hexagonal BaSi4O9 (P-6c2), Bi replacing Si (6-fold site), substituted fraction x = 1/8 by vdW-DF-cx => total magnetization of the cell 1 μ_B, largest local spin magnetic moment μ_spin 0.170 μ_B
TaB2 (I41/amd), (110) surface, 11.2 Å film by r²SCAN => E_vac − EF 4.17 eV; vs experiment: TaB2 (P6/mmm): work function 4.06 eV (extrapolated to 0 K from linear high-temperature dependence)
orthorhombic MgHfTiAg (Cmm2) by rev-vdW-DF2 => computed band gap 0.00 eV
trigonal bismuth fluoride (0001) surface (P-3c1), 10.7 Å thick layer by GGA-PBEsol => ionisation energy 8.24 eV
monoclinic Ta6Ru5Rh (100) surface (C2/m), 12.5 Å thick layer by r²SCAN => E_surf 3.04 J/m^2
AsP, Ge substituting for As in a sheet, 6.25% Ge by r²SCAN => computed widest band gap in the vicinity of the Fermi level 0.844 eV, computed energy separation between the highest filled and lowest empty states 0.830 eV
ZnWN2 (P63/mmc), (11-20) surface, 5.8 Å film by HSE => computed band gap 0.64 eV
monoclinic Sc2Zr3Ni2 (001) surface (C2/m), 15.0 Å thick layer by HISS => electronic DOS in a window of about ±0.2 eV centered on the Fermi energy 0.618 states/eV per atom
cubic ZrRuCoGa (110) surface (F-43m), 4.3 Å thick layer by LDA => E_vac − EF 4.33 eV
tetragonal Y2ScCu3 (P4/mmm) by HSE => electronic DOS in a window of about ±0.2 eV centered on the Fermi energy 0.486 states/eV per atom
BaSbO3 (R-3) by r²SCAN => cell volume per atom 15.2 Å^3/atom
rhombohedral ordered PbSe0.5Te0.5 (R3m) by HSE => E_f -0.47 eV per atom
orthorhombic NbMoSSe3 (Pmm2) by MS0 => electronic DOS in a window of about ±0.4 eV centered on the Fermi energy 0.445 states/eV per atom
sudovikovite (platinum diselenide) by HSE => electronic DOS in a window of about ±0.4 eV centered on the Fermi energy 0.128 states/eV per atom
trigonal ordered SnS1.5Se0.25Te0.25 (P3m1), Ta replacing Sn (site 4 of 4), substituted fraction x = 1/16 by HSE06+D3(BJ) => electronic DOS in a window of about ±0.4 eV centered on the Fermi energy 0.127 states/eV per atom
tetragonal HfTiNiSi2 (100) surface (I-4m2), 3.8 Å thick layer by HSE => ionisation energy 3.45 eV
tetragonal Y2Pt2Bi (100) surface (P4/mbm), 7.9 Å thick layer by r²SCAN => E_surf 1.21 J/m^2
tetragonal TiNbMoAl5 (P4/mmm), neutral Al on the Mo site, 32-atom supercell by HISS => electronic DOS in a window of about ±0.4 eV centered on the Fermi energy 0.308 states/eV per atom
monoclinic CsMgInAs2 (010) surface (C2/m), 4.4 Å thick layer by PET-MAD-S 1.6 (machine-learned potential) => E_surf 0.45 J/m^2
tetragonal Ta4GaB (101) surface (P4/mcc), 9.6 Å thick layer by PET-MAD-S 1.6 (machine-learned potential) => E_surf 2.94 J/m^2
LaBi3, (100) slab, thickness ≈ 9 Å, indexed as {110} in the underlying tetragonal cell, Pb substituted for the outermost Bi by HSE (remark: doubtful) => electronic DOS in a window of about ±0.2 eV centered on the Fermi energy 0.528 states/eV per atom
hexagonal HfAuAl (11-20) surface (P-6m2), 11.0 Å thick layer by HSE (remark: doubtful: it includes the strain energy of another functional's geometry) => E_surf 1.85 J/m^2
orthorhombic Cu2SiSe3 (Cmc2_1) by vdW-DF3-opt1 => hole effective mass (harmonic mean over directions) 0.637 m_0
orthorhombic LaCuO3 (010) surface (Pbcm), 6.3 Å thick layer by GGA-PBEsol => ionisation energy 4.73 eV